Simulation summary

SiC (carborundum) (space group No. 160) by DFT (PBE) → density of states N(E) averaged over approximately E$_{F}$ ± 0.2 eV 0.168 states/eV per atom